Simulation summary

[GW (G₀W₀@PBE)] cubic perovskite TiPbO₃: calculated E_gap = 3.06 eV
[MACE-MPA-0+D3(BJ) (machine-learned potential)] Al₅AgSe₈ (F4̄3m, No. 216), -1.5% biaxial strain in the (001) plane: elastic strain energy = 1.434 meV atom⁻¹, average in-plane normal stress (+ tensile, − compressive) = -0.708 GPa
[r²SCAN] Ti₃PbSr₂O₉ (P4/mmm, No. 123), at 4 GPa: electron effective mass = 0.65 mₑ
[BLYP] Ti₂SrBaO₆ (Pm, No. 6): electron effective mass = 0.94 mₑ
[vdW-DF] In₂AsN (P4̄m2, No. 115), -3% biaxial strain in the (001) plane, other dimensions held (remark: doubtful): density of electronic states g(E) within roughly 0.2 eV on either side of the Fermi level = 0.160 states/eV per atom
[PBE0@PBE] Zn₂CdO₃ (Imm2, No. 44), +2% biaxial strain in the (001) plane: calculated minimum direct energy gap = 2.204 eV
[SCAN] ZrPbSr₂O₆ (Fm3̄m, No. 225), at 5 GPa: electron effective mass = 0.38 mₑ
[PBEsol0] LiAu7O4 (C2/m): calculated minimum direct energy gap = 2.108 eV